Calculated properties

CsPdCl3 [No. 72], Pd-site Ga (Ga_Pd), 1 out of 8 by PBEsol → a 10.32 angstrom, unit-cell edge length b 13.77 angstrom, c 8.830 angstrom, mean distance between the dopant and its 4 nearest neighbours 2.297 angstrom, ΔV/V (per-atom volumes) 1.040 %
Ni2AuSn(101) surface [No. 139], 8.8-Å-thick slab by r²SCAN → ⟨d_NN⟩ 2.607 angstrom, slab thickness between the outermost nuclei 7.077 angstrom, shortest interatomic distance 2.552 angstrom
In2Ga2P3As [Pm], neutral Ga-on-P antisite (site 3 of 6), 32-atom cell, from the pure elements by r²SCAN (remark: doubtful) → ΔE_f 2.2 eV
FeIr2Pt, film, in (100) orientation,, thickness ~8 Å, Mn replacing the outermost Fe atoms by HSE06 → magnetization M 1.1 μB per atom
HfCuZn(10-10) surface [No. 189], 5.8-Å-thick slab by PBEsol → vacuum work function 3.9 eV
SrZn5 [No. 191], Zn-site Al (Al_Zn) (6-fold site), 1 out of 30 by HSE06 → substitution energy E_sub 0.0 eV
Ta2Mo3CrC6 [No. 156], neutral C interstitial (C_i), periodic cell with 48 atoms by r²SCAN → electronic density of states near the Fermi level (within about 0.4 eV) 0.338 states/eV per atom
Ti2Co3Ni [No. 166], Ti-site Hf (Hf_Ti), 1 out of 8 by r²SCAN → a 4.679 angstrom, c 11.98 angstrom, mean distance between the dopant and its 16 nearest neighbours 2.847 angstrom, ΔV/V (per-atom volumes) 5.592 %
A15 V3Au, Au-site Ta (Ta_Au), 1 out of 8 by PET-MAD-S 1.6 (machine-learned potential) → substitution energy E_sub 0.2 eV
Hf2Al2Si2C5 [No. 160] by r²SCAN → a 3.260 angstrom, c 40.46 angstrom
LiNbO3-type ZnGeO3, Zn-site Co (Co_Zn), 1 out of 8 by HSE06 → theoretical maximum bandgap in the neighbourhood of the Fermi energy 2.814 eV, theoretical ε(lowest unoccupied) − ε(highest occupied) 2.814 eV, total magnetic moment per cell 3 Bohr magnetons, largest atomic spin magnetic moment 2.652 Bohr magnetons
La3Fe2B2N3 [No. 139] by r²SCAN → volume per atom 14 Å^3/atom
Ir5Rh4Co [No. 123] by r²SCAN (remark: doubtful) → B_0 316 GPa
Mg2MnSe3(100) surface [No. 44], 4.2-Å-thick slab by PBEsol (remark: not the ground state) → surface formation energy 0.4 J/m^2
Mg2GaAl3O8 [No. 160] by PBEsol → E_form -2.9 eV/atom
4H-Ag [P63/mmc], Si substituting for Ag (site 1 of 2), 1 in 36 by BEEF-vdW → electronic density of states near the Fermi level (within about 0.4 eV) 0.272 states/eV per atom
Mg4IrCu [No. 123], neutral C at an interstitial site (C_i), periodic cell with 24 atoms by r²SCAN → max. displacement of host atoms 0.199 angstrom
HfZrSe3Te [No. 12] by rVV10 → E_form -1.2 eV/atom
Sc6RuGe2(10-10) surface [No. 189], 18.7-Å-thick slab by PBEsol → electronic density of states near the Fermi level (within about 0.2 eV) 0.891 states/eV per atom
wurtzite BeSe by r²SCAN → volume per atom 17 Å^3/atom
hexagonal Mn3Ge [No. 194], Mn-site Sc (Sc_Mn), 1 out of 18 by HSE06 → electronic density of states near the Fermi level (within about 0.4 eV) 0.515 states/eV per atom, spin polarisation near the Fermi level -46.42 %, total magnetic moment per cell 63.18 Bohr magnetons, largest atomic spin magnetic moment 3.931 Bohr magnetons
Y6Rh5Ga(001) surface [No. 71], 21.7-Å-thick slab by HISS → theoretical energy band gap 0.0 eV
Ga2BP3(010) surface [No. 8], 16.3-Å-thick slab by HISS → electron affinity χ 4.7 eV
NaAgCl6 [No. 2], neutral Na interstitial (Na_i), periodic cell with 32 atoms by BEEF-vdW → theoretical maximum bandgap in the neighbourhood of the Fermi energy 1.485 eV, theoretical ε(lowest unoccupied) − ε(highest occupied) 0.000 eV